GGA-PBEsol run on CuAl2Si (P63/mmc) finished: E_f = 0.1 eV atom⁻¹
PET-OMat-S (machine-learned potential) run on HfRuIrAl (F-43m) finished: Voigt–Reuss–Hill shear modulus = 109.3 GPa, polycrystalline Young's modulus (Hill) = 279.1 GPa, single-crystal elastic constant C11 = 368.6 GPa, single-crystal elastic constant C12 = 128.6 GPa, single-crystal elastic constant C44 = 102.7 GPa, Poisson's ratio from the Hill-averaged bulk and shear moduli = 0.277
r²SCAN run on PbS (P2_1/m), under 1.5 GPa pressure finished: calculated Eg (direct) = 1.036 eV; vs lab value: PbS (rocksalt, Fm-3m) at ambient pressure: smallest direct gap 0.41 eV (300 K, direct)
r²SCAN run on Ta2O5 (Pmmn), biaxial ε∥ = -3%, (001) plane (remark: without LO-TO splitting) finished: top zone-centre optical mode = 1087 1/cm
r²SCAN run on HfZr4 (Immm), biaxial ε∥ = +1%, (010) plane finished: DOS near EF (about ±0.2 eV) = 0.822 states/eV per atom, E_strained − E_unstrained = 2.931 meV/atom, half-trace of the in-plane stress tensor (compression negative) = 2.014 GPa
GGA-PBEsol run on hexagonal InFeO3 (P63/mmc), at 12 GPa (remark: not the ground state; doubtful; without LO-TO splitting) finished: top zone-centre optical mode = 737 1/cm
HSE06 run on Pb3SnS4 (C2/m) finished: calculated E_gap = 0.6 eV
PET-OMat-S (machine-learned potential) run on Pb4GeTe5 (Immm) finished: Voigt–Reuss–Hill shear modulus = 19.45 GPa, polycrystalline Young's modulus (Hill) = 50.05 GPa, Poisson's ratio from the Hill-averaged bulk and shear moduli = 0.287, longitudinal wave speed cL in a polycrystal = 2.934 km/s, aggregate shear-wave velocity VS = 1.605 km/s, Debye temperature from elastic constants = 164.7 K
PET-MAD-S 1.6 (machine-learned potential) run on V4PdSi5 (P4/mmm) (remark: without LO-TO splitting) finished: top zone-centre optical mode = 350 1/cm
rev-vdW-DF2 run on BaSrBiBr (R-3m) finished: E_f = -1.5 eV atom⁻¹
HSE03 run on NbVAu2 (P4/mmm), +1.5% (110) biaxial strain, out-of-plane dimension fixed (remark: without LO-TO splitting) finished: top zone-centre optical mode = 180 1/cm
PBEsol+D3 run on LiAg3I4 (I-42m), +1% biaxial strain in the (001) plane finished: atomic volume = 33 A^3/atom
r²SCAN run on MgZr3C (Pm-3m) finished: DOS near EF (about ±0.2 eV) = 0.480 states/eV per atom, ħω_p (directional average) = 3.728 eV, direction-averaged resistivity scaling figure of merit (ρ0λ) = 16.90 10⁻¹⁶ Ω m²
vdW-DF3-opt1 run on Pd2LiCd5 (Cmmm) finished: DOS near EF (about ±0.2 eV) = 0.332 states/eV per atom
HSE06 run on Ru2CoAl3 (P-3m1) (remark: doubtful: it includes the strain energy of another functional's geometry) finished: E_f = -0.7 eV atom⁻¹
optB88-vdW run on Ta2WZrSe8 (P3m1) finished: DOS near EF (about ±0.4 eV) = 0.471 states/eV per atom
GW (G0W0 from HSE06) run on CaAg2GeS4 (I222), [100] axis strained by +1.5%, remaining dimensions unchanged finished: calculated E_gap = 1.6 eV
HSE06 run on TaMo2SiC4 (P3m1) finished: E_f = 0.1 eV atom⁻¹
r²SCAN run on Hf2MoN3 (Immm) (remark: without LO-TO splitting) finished: top zone-centre optical mode = 563 1/cm
GW (G0W0 from HSE06) run on BaHfAs2O8 (C2/m), same cell size and shape as BaHfP2O8 finished: calculated E_gap = 7.2 eV
r2SCAN-L run on Mg2LaZn2 (Fmmm) finished: DOS near EF (about ±0.4 eV) = 0.777 states/eV per atom
r²SCAN run on Ta4Au (I4/m) finished: lowest optical-branch frequency at the BZ center (negative for an imaginary mode) = 98.77 1/cm
GGA-PBEsol run on Ti3Co2Ag3 (P-62m) finished: lowest optical-branch frequency at the BZ center (negative for an imaginary mode) = 77.96 1/cm
GGA-PBEsol run on In2GaP2As (I-4m2), biaxial ε∥ = +1.5%, (001) plane finished: lowest optical-branch frequency at the BZ center (negative for an imaginary mode) = 57.04 1/cm, orientation-averaged phonon thermal conductivity at 300 K = 18.74 W/m·K, lattice thermal conductivity perpendicular to the c axis at 300 K = 21.28 W/m·K, mean κ_lat of the monoisotopic crystal at T = 300 K = 18.90 W/m·K
r2SCAN+rVV10 run on HfSnPtSe3S3 (P1) finished: harmonic average of the effective mass of holes over crystal directions = 0.546 m₀, Γ-point frequency of the computational cell's topmost phonon branch = 319.8 1/cm
PET-MAD-S 1.6 (machine-learned potential) run on CaY2Au3 (P4/mmm) finished: Voigt–Reuss–Hill shear modulus = 27.08 GPa, polycrystalline Young's modulus (Hill) = 71.09 GPa, single-crystal elastic constant C11 = 101.0 GPa, single-crystal elastic constant C12 = 46.39 GPa, single-crystal elastic constant C13 = 43.03 GPa, single-crystal elastic constant C33 = 102.8 GPa
r2SCAN+rVV10 run on La2IrCuC (P4/mmm) finished: atomic volume = 22 A^3/atom
r2SCAN+rVV10 run on PdGa (P213) finished: calculated E_gap = 0.0 eV
r²SCAN run on WCo3Cu2 (P4/mmm) (remark: doubtful: it relaxed to a cell whose proportions differ from the given one's by over 8%) finished: atomic volume = 12 A^3/atom
HISS run on BaCoIrCu (Cm) finished: DOS near EF (about ±0.4 eV) = 0.370 states/eV per atom, spin polarization P close to the Fermi level = -12.57 %, maximum site-projected spin moment = 2.293 Bohr magnetons
PET-OMat-S (machine-learned potential) run on CsPdBr3 (C2/m) finished: E_f = -1.1 eV atom⁻¹
GGA-PBEsol run on NbPtAl2 (P4/mmm), [001] axis strained by +1.5%, remaining dimensions unchanged finished: lowest optical-branch frequency at the BZ center (negative for an imaginary mode) = 83.85 1/cm